{"formula": "W-Rh-Ni compound WRhNi4", "sg": "F-43m", "xc": "r²SCAN", "E_f [eV per atom]": -0.1}
{"formula": "ScSbF6", "sg": "C2/m", "xc": "r²SCAN", "remark": "doubtful", "hole effective mass m_h* harmonically averaged over directions [m_e]": 0.944}
{"formula": "TiSi4C5", "sg": "I-4", "xc": "r²SCAN", "lowest optical-branch frequency at the BZ center (negative for an imaginary mode) [1/cm]": 297.6, "average high-frequency dielectric constant": 8.828, "n_avg (long-wavelength limit, mean over directions)": 2.971, "birefringence Δn (n_e − n_o)": 0.002}
{"formula": "Fe-Co-Mn-Ni compound Fe2CoMn2Ni", "sg": "P4mm", "xc": "HSE06", "remark": "doubtful: it relaxed to a cell whose proportions differ from the given one's by over 8%", "E_f [eV per atom]": 0.0}
{"formula": "CeSH", "sg": "P6_3/mmc", "xc": "MACE-MPA-0 (machine-learned potential)", "average volume per atom [Å^3/atom]": 16}
{"formula": "Mg2Cd2HgTe5", "sg": "R3m", "case": "-2.4% biaxial strain in the (0001) plane", "xc": "HSEsol+SOC", "average volume per atom [Å^3/atom]": 33}
{"formula": "HfV2B6", "sg": "P6/mmm", "xc": "PBEsol", "elastic stiffness coefficient c33 [GPa]": 451.9, "elastic stiffness coefficient c44 [GPa]": 233.0, "VRH Poisson's ratio": 0.170, "polycrystalline P-wave velocity [km/s]": 8.856, "S-wave velocity of the polycrystalline material [km/s]": 5.586, "Debye temperature from elastic wave velocities [K]": 899.7}
{"formula": "lanthanum yttrium palladium oxide LaY3Pd4O10", "sg": "Pm", "case": "-2.4% (001) biaxial strain", "xc": "r²SCAN", "static relative permittivity": 16}
{"formula": "Ca-Pd-Al compound CaPdAl6", "sg": "P4/mmm", "xc": "r²SCAN", "basal-plane resistivity due to electron-phonon scattering at room temperature [μΩ-cm]": 10.72, "e-ph resistivity at room temperature (I ∥ c) [μΩ-cm]": 15.68, "e-ph coupling constant": 0.314, "mean free path l_e of conduction electrons at room temperature [nm]": 13.86}
{"formula": "FrRbKNaOBr2", "sg": "Imm2", "xc": "PET-MAD-S 1.6+D3(BJ) (machine-learned potential)", "S-wave velocity of the polycrystalline material [km/s]": 1.455, "Debye temperature from elastic wave velocities [K]": 151.8}
{"formula": "Ba-Sr-Mg compound Ba2SrMg", "sg": "F-43m", "xc": "rev-vdW-DF2", "E_f [eV per atom]": 0.0}
{"formula": "thortveitite (Sc2Si2O7)", "sg": "C2/m", "case": "-1.2% biaxial strain in the (001) plane", "xc": "MS1", "strain energy per atom [meV per atom]": 2.864, "average in-plane stress (tensile positive) [GPa]": -2.908}
{"formula": "W-Al compound WAl", "sg": "P4/mmm", "xc": "PBEsol", "lowest optical-branch frequency at the BZ center (negative for an imaginary mode) [1/cm]": 194.7}
{"formula": "BaYSe2F", "sg": "P4/mmm", "case": "-3% (001) biaxial strain", "xc": "HSE06", "theoretical band gap [eV]": 2.3}
{"formula": "BaTi2P2", "sg": "I4/mmm", "xc": "AM05", "average volume per atom [Å^3/atom]": 21}
{"formula": "Sn2GeSi", "sg": "P-4m2", "xc": "TASK", "m_e* [m_e]": 0.12}